PBE+D3(BJ) gives a sheet of In2SeS [R3m] (2 layers) (remark: doubtful) an IP of 6.05 eV. GGA-PBE gives the (100) surface of alpha-MgH2 [P42/mnm] (6.8 Å film) an IP of 5.96 eV. HSE predicts that a monoclinic In₄GaAs₂Sb₃(010) slab [Cm, no. 8] (6.7 Å thin film) has an IP of 5.10 eV. DFT-LDA gives an ultrathin sheet of trigonal Ge₂Sb₂S₅ [P3̄m1, no. 164] (thickness of 2 layers) an IP of 5.42 eV. HSE06@PBE gives a tetragonal Ge(001) slab [P4₃2₁2, no. 96] (H-terminated 7.0 Å slab) an IP of 5.51 eV. DFT-LDA predicts that a sheet of BiSbTe3 [Cm] (1 layer) (remark: doubtful) has an IP of 4.28 eV. GGA-PBEsol predicts that an orthorhombic barium silver tin selenide BaAg₂SnSe₄(010) slab [I222, no. 23] (11.1 Å thin film) has an IP of 5.11 eV. GGA-PBEsol predicts that a monoclinic PdSeS(010) slab [P2₁/c, no. 14] (5.8 Å thin film) has an IP of 5.21 eV. GGA-PBE predicts that an orthorhombic tantalum oxide Ta₂O₅(010) slab [Cmmm, no. 65] (13.1 Å thin film) has an IP of 5.61 eV. GGA-PBEsol predicts that a wurtzite AlP(112̄0) slab [P6₃mc, no. 186] (3.9 Å thin film) has an IP of 6.01 eV. vdW-DF-C09 gives the (110) surface of AlSb [F-43m] (8.7 Å film) an IP of 4.81 eV. Experimentally, it has an ionisation energy of 5.22 eV (single crystal, (110) face, 2e+17 carriers per cm³, 300 K, p-type, photoemission threshold). GGA-PBE predicts that a sheet of WMoS3Se [Cm] (1 layer) (remark: doubtful) has an IP of 5.76 eV. revPBE predicts that a (110) film of AlN (about 11 Å thick, with In for the outermost Al) has an IP of 4.36 eV. GGA-PBEsol predicts that the (001) surface of CaZnF4 [I41/a] (11.0 Å film) has an IP of 8.29 eV. GGA-PBEsol predicts that a rock-salt PbSe(001) slab (15.3 Å thin film) has an IP of 4.44 eV. GGA-PBE predicts that an ultrathin sheet of ScBi₂SbTe₆ (remark: doubtful) has an IP of 4.82 eV.